bare Cu(100), Hf atom (bonded to 3 N and 5 C) of intact adsorbed HfCp(NMe2)3, coverage 0.99 per nm² / r2SCAN+rVV10 / length of the shortest hafnium–nitrogen bond: 2.09 Å / length of the longest hafnium–nitrogen bond: 2.16 Å / length of the shortest hafnium–carbon bond: 2.57 Å / length of the longest hafnium–carbon bond: 2.59 Å / z − z(top heavy atom of the adsorbate-free surface): 2.9 Å